Compound, Case, Method, Remark, Thermodynamic threshold energy at 0 K [eV]
gas-phase dissociative electron attachment e⁻ + MoO(OMe) → MoO⁻ + OCH3, -, ωB97M-V//ωB97X-D3(BJ), not checked against measurements; a ground state's spin is unsure, 3.27
gas-phase dissociative electron attachment e⁻ + SiF3(NHMe) → SiF2(NHMe) + F⁻, -, r2SCAN-D4//ωB97X-D3(BJ), not checked against measurements, 3.54
dissociative electron capture by gaseous BCl2(OSiH3) to give BCl(OSiH3) + Cl⁻, -, ωB97M-V//ωB97X-D3(BJ), not checked against measurements, 1.63
SH⁻ formation from Bi(SH)2 by gas-phase DEA with loss of neutral Bi(SH), -, PBE0-D3(BJ)//ωB97X-D3(BJ), not checked against measurements, -0.15
Cl-loss channel forming Al(CF3)⁻ in DEA to gaseous Al(CF3)Cl, -, B2GP-PLYP-D3(BJ)//ωB97X-D3(BJ), not checked against measurements, 2.79
dissociative ionization of gaseous RuCl3Br into RuCl3 + Br⁺ + 2 e⁻ by electron impact, -, PBE0-D3(BJ)//ωB97X-D3(BJ), not checked against measurements; a ground state's spin is unsure, 13.73
the gas-phase ion-pair formation e⁻ + ScO(OH) → Sc(OH)⁺ + O⁻ + e⁻, -, ωB97M-V//ωB97X-D3(BJ), "not checked against measurements; unsure, as CCSD(T) disagrees", 11.23
Mo(PH3)⁻ formation through loss of neutral CO in DEA to gaseous Mo(CO)(PH3), -, CCSD(T)//ωB97X-D3(BJ), not checked against measurements; some of this molecule's thresholds have a large triples correction; a ground state's spin is unsure; the neutral has a lower form, 0.84
the gas-phase dissociative ionization e⁻ + WF3(NH2) → WF3 + NH2⁺ + 2 e⁻, -, PBE0-D3(BJ)//ωB97X-D3(BJ), not checked against measurements; a ground state's spin is unsure, 14.64
polar dissociation of an isolated Rh(SiH3)(CO) molecule to Rh(CO)⁺ and SiH3⁻ by electron impact, -, B2GP-PLYP-D3(BJ)//ωB97X-D3(BJ), not checked against measurements, 9.79
EI fragmentation AsH(NH2) + e⁻ → [NH2]⁺ + AsH + 2e⁻ (gas phase), -, B2GP-PLYP-D3(BJ)//ωB97X-D3(BJ), not checked against measurements, 13.79
dissociative ionization of gaseous InBrI into InI + Br⁺ + 2 e⁻ by electron impact, -, CCSD(T)//ωB97X-D3(BJ), not checked against measurements, 13.14
gas-phase dissociative ionization e⁻ + SnH2(vinyl) → SnH2 + C2H3⁺ + 2 e⁻, -, ωB97M-V//ωB97X-D3(BJ), not checked against measurements, 10.52
gas-phase dissociative ionization e⁻ + Mo(MeCp) → Mo⁺ + MeCp + 2 e⁻, -, CCSD(T)//ωB97X-D3(BJ), not checked against measurements, 9.36
dissociative electron capture by gaseous As(O)H to give AsH + O⁻, -, r2SCAN-D4//ωB97X-D3(BJ), not checked against measurements, 3.08
electron-impact cracking of CH2FCN gas to CHFCN⁺ + H + 2e⁻, parent molecule: fluoroacetonitrile, ωB97M-V//ωB97X-D3(BJ), -, 13.68
gas-phase dissociative electron attachment e⁻ + ZnEt(NEt2) → Zn(NEt2)⁻ + C2H5, -, ωB97M-V//ωB97X-D3(BJ), not checked against measurements, 1.69
electron-impact cracking of AsOCl3 gas to AsOCl2⁺ + Cl + 2e⁻, -, CCSD(T)//ωB97X-D3(BJ), not checked against measurements, 12.35
dissociative electron capture by gaseous SF3Br to give SF3 + Br⁻, -, B2GP-PLYP-D3(BJ)//ωB97X-D3(BJ), not checked against measurements, -1.54
gas-phase dissociative ionization e⁻ + Sn(OH)(acac) → Sn(OH) + acac⁺ (rearranged) + 2 e⁻, acac: acetylacetonato, B2GP-PLYP-D3(BJ)//ωB97X-D3(BJ), not checked against measurements, 12.37
gas-phase ion-pair formation e⁻ + Rh(Me-amd)(C2H4)2 → Rh(C2H4)2⁺ + Me-amd⁻ + e⁻, "Me-amd: N,N'-dimethylacetamidinato", B2GP-PLYP-D3(BJ)//ωB97X-D3(BJ), not checked against measurements; a ground state's spin is unsure, 8.67
gas-phase dissociative electron attachment e⁻ + SiH2Et → SiHEt⁻ + H, -, B2GP-PLYP-D3(BJ)//ωB97X-D3(BJ), not checked against measurements, 2.15
the gas-phase dissociative electron attachment e⁻ + TiCl4(AsH3) → TiCl3(AsH3)⁻ + Cl, -, ωB97M-V//ωB97X-D3(BJ), not checked against measurements; far from the other functionals, 1.04
gas-phase dissociative ionization e⁻ + IrCp → Ir + Cp⁺ + 2 e⁻, -, ωB97M-V//ωB97X-D3(BJ), "not checked against measurements; includes a large, rough spin-orbit shift", 11.22